{"formula": "SnS-type monolayer of SnGeSe2 (Ge and Se above, Sn and Se below)", "case": "uniform polarization reversal at fixed lattice, at the transition state", "xc": "r2SCAN+rVV10", "remark": "not checked against measurements", "shortest Sn-Se distance (Sn with 5 neighbors) [Å]": 2.66, "longest Sn-Se distance (Sn with 5 neighbors) [Å]": 3.26, "shortest Ge-Se distance (Ge with 5 neighbors) [Å]": 2.48, "longest Ge-Se distance (Ge with 5 neighbors) [Å]": 3.34}